Simulation summary

chalcopyrite silver gallium disulfide by r2SCAN+D4 => formation energy from the elements -0.69 eV per atom [lab value: formation enthalpy = -302.8 kJ/mol (298 K, EMF)]
SnGe2C (space group #160) by r2SCAN => formation energy from the elements 0.45 eV per atom
Na3TeO4Cl (space group P-43m) by MACE-MPA-0 (machine-learned potential) => formation energy from the elements -1.57 eV per atom
IrLa (space group #166) by PET-OMat-S (machine-learned potential) => formation energy from the elements -0.59 eV per atom
ZnIrY (space group #63) by WC (remark: doubtful: it includes the strain energy of another functional's geometry) => formation energy from the elements -0.67 eV per atom
La2MoWN6 (space group Pm) by HSE06 => formation energy from the elements -0.96 eV per atom
LiZrPdGa (space group F-43m) by LDA => formation energy from the elements -0.70 eV per atom
I4Br3F (space group #44) by r2SCAN+D3(BJ) => formation energy from the elements -0.53 eV per atom
AlAgSr2 (space group #38) by HSE06 => formation energy from the elements -0.19 eV per atom
Ru3NbTaTi (space group #156) by optB86b-vdW => formation energy from the elements -0.41 eV per atom
ordered ZnSn0.5Ge0.5As2 (space group #82) by LDA => formation energy from the elements -0.13 eV per atom
Al2GaN2P (space group #4) by r2SCAN => formation energy from the elements -0.96 eV per atom
ordered CdSi0.5Ge0.5P0.5Sb0.5As (space group #1) by PBEsol => formation energy from the elements -0.05 eV per atom
CaKRbH4 (space group #107) by BLYP => formation energy from the elements -0.51 eV per atom
Na2GeBr4 (space group #65) by PBEsol => formation energy from the elements -1.26 eV per atom
Sr3SiO (space group #74) by r2SCAN => formation energy from the elements -1.50 eV per atom